Computed values

Calculations on a (100) slab of Cu3Cd2Ge in P4132, No. 213 (slab: large) with r2SCAN yield a r2SCAN-calculated hydrogen adsorption energy ΔE_H of -0.29 eV. Calculations on La11CuNb4O28 in P1, No. 1 with r2SCAN yield an elastic shear modulus of 55 GPa and a Young's modulus of elasticity of 143 GPa. With r2SCAN with spin-orbit coupling, we obtain for Ag15BiAl16Te8S24 in P1, No. 1 a bandgap computed using r2SCAN with SOC of 1.28 eV. With r2SCAN, we obtain for KTiO2 in R-3m, No. 166 a bulk modulus K of 113 GPa. With r2SCAN, from the Fermi surface, we obtain for manganese aluminum in Pmma, No. 51 an average unscreened plasma frequency of 2.90 eV. Calculations on MgBeTe2 in I-42d with HSE06 yield a valence band complexity factor N_v*K* from HSE06 of 1.1, a HSE06 hole effective mass along the lightest direction of 0.56 mₑ, a maximum effective mass of holes over all directions with the HSE06 hybrid functional of 0.65 mₑ, a smallest HSE06 direct gap between the top two valence bands near the band edge of 0.02 eV, an assured hole complexity factor calculated with the HSE06 hybrid functional of 1.1 and an assured hole density-of-states effective mass (HSE06) of 0.65 mₑ. With HSE06, we obtain for LiCa3RuO6 in R-3c a computed band-gap energy of 2.85 eV. Calculations on Ni2PdGe2 in Cmcm, No. 63 with r2SCAN yield a formation enthalpy of -0.23 eV/atom. With r2SCAN, we obtain for a (001) slab of Hf2GeAs3 in P-4m2, No. 115 an E_vac − E_F of 5.35 eV. With r2SCAN, we obtain for a (001) slab of Zr4MoC5 in I4/m, No. 87 an E_vac − E_F of 3.60 eV. With the study of doping limits (r2SCAN, against HSE06's band edges), we obtain for ZrSn2O6 in Cmmm a p-type Fermi level limit above E_v of 0.84 eV and an E_C − E_F at the n-type doping limit of -1.16 eV. With r2SCAN, we obtain for Ni3Zr8IrN8Se8 in R-3m, No. 166 a cell volume per atom of 15.7 Å³/atom. Calculations on a (20-1) slab of iron chromium sulfide in C2/m, No. 12 with r2SCAN yield a surface energy γ of 0.55 J m⁻². Calculations on PrAsS in Pnma, No. 62 with r2SCAN+rVV10 yield a formation enthalpy of -1.83 eV/atom. Calculations on calcium pyroarsenate in P41212, No. 92 with an optimally tuned hybrid (PBE-based) yield a tuned short-range exact-exchange admixture of 31.0 % and a WF spread Ω for the orbital used to tune the hybrid of 0.93 Å². With r2SCANh, we obtain for Na3LiMo6Se8 in P-1, No. 2 a computed smallest valence-to-conduction band separation at the same k-point of 1.93 eV, a computed band gap with SOC of 1.83 eV, a density ρ of 5.88 g/cc and a ΔE vs. competing phases of -9 meV per atom. With r2SCAN, we obtain for ThPaN2 in P4/mmm, No. 123 a cell volume per atom of 16.2 Å³/atom. With PBEsol, we obtain for a (0001) slab of Cs3Sc8Th3S16 in R-3m, No. 166 a surface energy γ of 0.29 J m⁻². With r2SCAN, we obtain for the (201) surface of MgSc2NbN4 in Cmmm an E_vac − E_F of 2.48 eV. With HSE06, we obtain for Pb2Ti3O8 in R-3m, No. 166 a computed band-gap energy of 3.20 eV. With HSEsol, we obtain for LiCuCdSiS4 in I-4 a formation enthalpy of -0.87 eV/atom. With r2SCAN, we obtain for a (01-15) slab of Fe6CoGe in R-3m, No. 166 a surface energy γ of 2.27 J m⁻². Calculations on Sc2Te3 in R-3 with r2SCAN yield a density ρ of 5.13 g/cc, a ΔE vs. competing phases of -53 meV per atom and a cohesive energy per atom of 4.42 eV/atom. Experimentally, Sc2Te3 (phase not stated) has a density of 5.29 g/cm³ and a cohesive energy of 4.38 eV per atom (heats of formation). Calculations on CoPt2Cu in P4/mmm, No. 123 with r2SCAN yield an elastic shear modulus of 91 GPa and a Young's modulus of elasticity of 239 GPa. With r2SCAN+U, we obtain for Ti2VO5 in C2/c, No. 15 a density ρ of 4.40 g/cc and a ΔE vs. competing phases of 11 meV per atom. With r2SCAN, we obtain for TaV13S26 in P-3, No. 147 (remark: the magnetic order is undecided) a site magnetic moment (max.) of 1.40 Bohr magnetons, a magnetization of 0.27 T, an absolute spin polarisation at the Fermi level of 84 % and an E(lowest non-FM order) − E(FM) of 2 meV per magnetic atom. Calculations on the neutral point defect v(O) in wolframite indium tantalate in P2/c, No. 13 with HSE06 yield a net magnetic moment of the vacancy supercell relative to the pristine supercell of 0.00 Bohr magnetons. With r2SCAN, we obtain for Sc5Ru3 in P63/mcm a density ρ of 5.82 g/cc, a ΔE vs. competing phases of 93 meV per atom, a cohesive energy per atom of 5.33 eV/atom and a density of states at the Fermi level of 0.67 per eV per atom. With HSE06, we obtain for TiAs2O5 in P21 a formation enthalpy of -1.92 eV/atom. Calculations on TiRuIrAl in F-43m with r2SCAN yield a computed smallest valence-to-conduction band separation at the same k-point of 0.52 eV. With r2SCAN+rVV10, we obtain for HgZnGa3As3Se2 in P1, No. 1 a net magnetization of 0.00 μ_B/atom. With r2SCAN+D4, we obtain for FrLiAl4Sb2Te4 in C2, No. 5 a net magnetization of 0.00 μ_B/atom.